First-principles data

At the HSE06 level, Na6(AsF6)F6 (#2) shows a calculated direct band gap of 2.46 eV.
According to r2SCAN, YCoSi3 (#65) has an imaginary dielectric function ε2 (interband only) at 0.5 eV of 50, an imaginary dielectric function ε2 (interband only) at 0.75 eV of 26, an imaginary dielectric function ε2 (interband only) at 1 eV of 17, an imaginary dielectric function ε2 (interband only) at 1.25 eV of 15, an imaginary dielectric function ε2 (interband only) at 1.5 eV of 12 and an imaginary dielectric function ε2 (interband only) at 2 eV of 14.
At the r2SCAN level, CaAl (#139) shows an avg. Bader charge (Ca) of 1.27 e and an avg. Bader charge (Al) of -1.27 e.
According to r2SCAN+U, Cs2KPuBr5 (#36) has a ⟨V_Bader⟩(Cs) of 40.5 Å3, a ⟨V_Bader⟩(K) of 22.5 Å3, a ⟨V_Bader⟩(Pu) of 26.3 Å3 and a ⟨V_Bader⟩(Br) of 45.6 Å3.
According to r2SCAN, Y2ScAuO (#123) has a density of states at the Fermi level with spin-orbit coupling of 0.84 per eV per atom.
At the r2SCAN level, Ca4Rh7P6 (#229) shows a ⟨V_Bader⟩(Ca) of 11.3 Å3, a ⟨V_Bader⟩(Rh) of 17.0 Å3 and a ⟨V_Bader⟩(P) of 17.5 Å3.
According to r2SCAN shifted to the HSE06 gap, LiMg(NH3)2(BH4)3 (P63/m) has an ordinary-ray index of refraction at a wavelength of 589 nm of 1.57 and a n (E ∥ c, λ = 589 nm) of 1.55.
At the r2SCAN level, WFe4Ni15 (#123) shows a net spin moment of 0.00 μ_B/atom.